DFT results

1. adsorbate-free wurtzite-type ZnO(10-10), S atom (bonded to H and C, and to Zn of the surface) of intact adsorbed EtSH, areal coverage of 0.75 per square nanometer: PBEsol ΔSCF on r2SCAN+rVV10 geometries (remark: not checked against measurements; at best metastable, as a reacted form is lower) core-level S 2p3/2 binding-energy shift (relative to S bonded to H and C in gaseous EtSH) 0.29 eV
2. (0001)-oriented α-Al2O3 with its surface hydroxylated to 15.3 bridging OH per nm², S atom (in a molecule with no bond to the surface; bonded to H and C; accepting an H bond from O, donating an H bond to O) of intact adsorbed PhSH, areal coverage of 0.73 per square nanometer: HSE06 ΔSCF on r2SCAN+rVV10 geometries (remark: not checked against measurements) core-level S 2p3/2 binding-energy shift (relative to S bonded to H and C in gaseous PhSH) -1.48 eV
3. hydroxylated rutile SnO2(110) with surface densities of 4.7 terminal and 4.7 bridging OH per nm², S atom (in SH; bonded to H, and to Sn of the surface; accepting 2 H bonds from O, donating an H bond to O) of the adsorbed product of the step OH* + H2S → SH* + H2O, areal coverage of 0.78 per square nanometer: HSE06 ΔSCF on r2SCAN+rVV10 geometries (remark: not checked against measurements; the product may have lower forms) core-level S 2p3/2 binding-energy shift (relative to S bonded to 2 H in gaseous H2S) -2.77 eV
4. clean (-111) face of ZrO2 in the monoclinic phase, S atom (in ClOS; bonded to O and Cl, and to O of the surface) of reacted SOCl2 (split into ClOS (on O and Zr) and Cl (on Zr)), areal coverage of 0.75 per square nanometer: HSE06 ΔSCF on r2SCAN+rVV10 geometries (remark: not checked against measurements; other products may be lower; less sure, as electrons probably drifted into a level that the hole pulls down) core-level S 2p3/2 binding-energy shift (relative to S bonded to O and 2 Cl in gaseous SOCl2) -1.64 eV